First-principles data

a free-standing (100) film of 6 cation layers cut from polar orthorhombic (Pca21) HfO2 (polar axis c, 1×2 cell, bare, doped with 2 Al for Hf and 1 O vacancy per 51 Å² cell, dopants in the second cation layer) was studied in one-shot HSE06 on r2SCAN+rVV10 orbitals and geometries (remark: the same calculation in r2SCAN+rVV10 missed its lab check; the doped film is only metastable; the doped film is only metastable with the dopants in the middle), where its dopant site energy relative to the mid-film position (negative = more stable) equals -0.311 eV per Al.